When the (1 1 0) facet of InSb (13.7 Å slab) is calculated with SevenNet-0 (machine-learned potential), the surface energy is 0.32 J/m2.
We ran DFT-PBEsol on the (1 0 0) facet of LaFeSi in P4/nmm (12.1 Å slab) (remark: doubtful) and found that its surface energy is 1.57 J/m2.
When the (110) surface of VWSi4 in C2/m (11.9 Å film) is calculated with SevenNet-l3i5 (machine-learned potential), the surface energy is 1.81 J/m2.
We ran PET-OMAD-S+D3(BJ) (machine-learned potential) on the (010) surface of Sb4Se3Te3 in C2/m (6.2 Å film) and found that its surface energy is 0.76 J/m2.